1. WSeTe, freestanding sheet: PBE (remark: doubtful) ionization energy 5.2 eV